With RPBE on rescaled r²SCAN geometries, we obtain for the bound F–vacancy pair, with the vacancy on the N site, in Nb₂N [P3̄1m, trigonal] (the lowest of the inequivalent N sites, F coordinated by 6 Nb, vacancy formation included, F supplied by HF releasing H₂, removed N to the pure element) (remark: not checked against measurements) an E_sol (no ZPE) of 4.62 eV and a heat of solution with the ZPE correction calculated in r2SCAN of 4.56 eV.
Calculations on a Zr-on-Si substitution (ZrSi) in Ti₃SiC₂ [P6₃/mmc, hexagonal] with DFT (r2SCAN) (remark: not checked against measurements) yield a heat of solution of zirconium (references: bulk Zr and bulk Si) of 1.45 eV.
With PBE0-D3(BJ) on r²SCAN+rVV10 geometries, we obtain for one triplet O2 molecule in Nb₂O₅ (amorphous) (lowest-energy site in one cell, centered 2.68 Å from the nearest atom of the pristine glass, shortest O–O contact 2.68 Å) (remark: not checked against measurements; a learned potential made the glass; the search can miss sites where the gas takes an electron or reacts) a ΔE_sol (free gas → dissolved state, negative if exothermic) of 0.09 eV.
Calculations on In on N's site in Nb4N3 [I4/mmm] (the lowest of the inequivalent sites) with DFT (r2SCAN) (remark: not checked against measurements) yield a heat of solution of indium (references: bulk In, N₂) of 9.98 eV.
With RPBE on r²SCAN geometries, we obtain for a Ga-on-N substitution (Ga_N) in V₂N [P3̄1m, trigonal] (most favorable crystallographically distinct site, rich conditions limited only by the pure elements or spontaneous vacancies, no other intermetallics or compounds included) (remark: not checked against measurements) a heat of solution of bulk gallium at the V-rich limit of 3.54 eV and a heat of solution of bulk gallium at the N-rich limit of 6.08 eV.
Calculations on a W-on-Si substitution (WSi) in RuSi [Pm3̄m, cubic] (chemical potentials bounded by the elemental phases or spontaneous vacancy formation, competing compounds not considered) with RPBE on r²SCAN geometries (remark: not checked against measurements; may not be converged with the cell's size) yield a heat of solution of bulk tungsten at the Ru-rich limit of 2.26 eV and a heat of solution of bulk tungsten at the Si-rich limit of 2.73 eV.
With RPBE on r²SCAN geometries, we obtain for Ti on Zr's site in ZrB2 [P6/mmm] (rich limits set by the pure elements or spontaneous vacancies, ignoring other compounds) (remark: not checked against measurements; may not be converged with the cell's size) a heat of solution of bulk titanium at the Zr-rich limit of 0.28 eV and a heat of solution of bulk titanium at the B-rich limit of -2.71 eV.
Calculations on an interstitial Cd atom in porous organosilicate glass (SiCOH) with two methyls per three Si atoms (charge q = +1, E_F − E_VBM = E_g/2, mean of the per-cell minimum-energy sites) with r²SCAN+rVV10 on r²SCAN geometries (remark: not checked against measurements; the glass is a bond-switching model) yield an E_sol vs. bulk Cd of 2.12 eV and an E_sol vs. isolated Cd atom of 0.79 eV.
Calculations on Mg on W's site in W2C [P-31m] with PBEsol on r²SCAN geometries (remark: not checked against measurements) yield a heat of solution of magnesium (references: bulk Mg and bulk W) of 0.32 eV.
With PBEsol on r²SCAN geometries, we obtain for a Bi-on-N substitution (BiN) in TaN [P6̄m2, hexagonal] (remark: not checked against measurements) a heat of solution of bismuth (references: bulk Bi, N₂) of 13.75 eV.
Calculations on Br in an interstitial position (Brᵢ) in IrSi [Pnma, orthorhombic] (preferred site, Br chemical potential from Br₂(g)) with RPBE on rescaled r²SCAN geometries (remark: not checked against measurements; the lowest interstitial has a host atom off its site, which may take a high barrier to reach; the small cell strains the interstitial, raising its energy) yield an E_sol (no ZPE) of 5.76 eV and a heat of solution with the ZPE correction calculated in r2SCAN of 5.78 eV.
Calculations on a Pd-on-Si substitution (PdSi) in NbSi₂ [P6₂22, hexagonal] (chemical potentials bounded by the elemental phases or spontaneous vacancy formation, competing compounds not considered) with PBEsol on r²SCAN geometries (remark: not checked against measurements) yield a heat of solution of bulk palladium at the Nb-rich limit of 0.19 eV and a heat of solution of bulk palladium at the Si-rich limit of 1.18 eV.
With r²SCAN+rVV10 on r²SCAN geometries, we obtain for Co interstitial in a-Ga₂O₃ (charge q = +2, E_F − E_VBM = E_g/2, mean of the per-cell minimum-energy sites) (remark: not checked against measurements; a learned potential made the glass) an E_sol vs. bulk Co of -1.60 eV and an E_sol vs. isolated Co atom of -6.49 eV.
Calculations on a Sn-on-B substitution (SnB) in TiB₂ [P6/mmm, hexagonal] (chemical potentials bounded by the elemental phases or spontaneous vacancy formation, competing compounds not considered) with optB86b-vdW on r²SCAN geometries (remark: not checked against measurements; may not be converged with the cell's size) yield a heat of solution of bulk tin at the Ti-rich limit of 7.09 eV and a heat of solution of bulk tin at the B-rich limit of 8.74 eV.
With r²SCAN+rVV10 on rescaled r²SCAN geometries, we obtain for the bound B–vacancy pair, with the vacancy on the Hf site, in HfC [Fm3̄m, cubic] (B with 4 C neighbours, host C displaced off lattice sites, vacancy formation included, B from α-rhombohedral B, removed Hf referenced to the pure element) (remark: not checked against measurements) an E_sol (no ZPE) of 7.30 eV.
With DD-PBE0 on r²SCAN geometries, we obtain for Ru interstitial in a-SiBCN with 8% H (charge q = +1, E_F − E_VBM = E_g/2, mean of the per-cell minimum-energy sites) (remark: not checked against measurements; the glass is a bond-switching model; the guest binds to a flaw of the glass in some cells; the glass settled further in some cells; charge or spin leaves the guest in some cells) an E_sol vs. isolated Ru atom of -3.92 eV.
With r²SCAN+rVV10 on r²SCAN geometries, we obtain for an interstitial Rh impurity in hydrogenated silicon carbonitride dielectric (amorphous SiCN:H, [H] = 21 at.%) (charge q = +2, E_F − E_VBM = E_g/2, mean of the per-cell minimum-energy sites) (remark: not checked against measurements; the glass is a bond-switching model; the guest binds to a flaw of the glass in some cells; the glass settled further in some cells; charge or spin leaves the guest in some cells) an E_sol vs. bulk Rh of 2.44 eV and an E_sol vs. isolated Rh atom of -3.35 eV.
With DD-PBE0 on r²SCAN geometries, we obtain for an extra tantalum atom in CH₂-bridged organosilicate glass (SiCOH) with a CH₂ bridge fraction of 0.25 (charge q = +2, E_F − E_VBM = E_g/2, mean of the per-cell minimum-energy sites) (remark: not checked against measurements; the glass is a bond-switching model) an E_sol vs. isolated Ta atom of -2.26 eV.
Calculations on an extra Zn atom in amorphous La2Si2O7 (charge 0, mean over cells' lowest sites) with DD-PBE0 on r²SCAN geometries (remark: not checked against measurements; a learned potential made the glass) yield an E_sol vs. isolated Zn atom of 0.60 eV.
Calculations on In in an interstitial position (Inᵢ) in VN [P6̄m2, hexagonal] with optB86b-vdW on r²SCAN geometries (remark: not checked against measurements; a structure wasn't relaxed in its final electronic state; it pushes an atom of V off its site) yield an E_sol(In) vs. bulk In of 15.46 eV.
With PBEsol on rescaled r²SCAN geometries, we obtain for interstitial Br in ZrN [Fm-3m] (most stable site, Br takes a site of N and pushes that atom out, Br next to 4 N and 6 Zr, host N displaced off the lattice sites, Br taken from Br2 gas) (remark: not checked against measurements; the small cell strains the interstitial, raising its energy) an E_sol (no ZPE) of 8.90 eV and a heat of solution with the ZPE correction calculated in r2SCAN of 8.93 eV.
Calculations on C trapped at a vacancy of Rh in RhSi [Pnma] (C next to 4 Si and 1 Rh, host Si displaced off the lattice sites, including the vacancy's formation, C taken from diamond, removed Rh referred to the pure element) with DFT (r2SCAN) (remark: not checked against measurements) yield an E_sol (no ZPE) of 4.43 eV.
With RPBE on r²SCAN geometries, we obtain for Cd on Rh's site in Rh [Fm-3m] (remark: not checked against measurements) an E_sol(Cd) vs. bulk Cd of 0.47 eV.
With PBEsol on rescaled r²SCAN geometries, we obtain for the F–vacancy complex in Pd [Fm3̄m, cubic] (relative to the vacancy-free host, F adjacent to 12 Pd, HF as F source and H₂ as by-product) (remark: not checked against measurements; run without spin, though r2SCAN would give the crystal moments) an E_sol (no ZPE) of 3.19 eV and a heat of solution with the ZPE correction calculated in r2SCAN of 3.09 eV.